compound & symmetry & theory & remark & result \\
\hline
Zr3Al on amorphous SiO2 & - & r2SCAN with HSE06 band edges & a learned potential made the glass; doubtful & p-SBH 5.56 eV \\
CuBC$_{4}$N$_{4}$ & P-43m, cubic & r2SCAN meta-GGA & - & bulk modulus B 68 GPa \\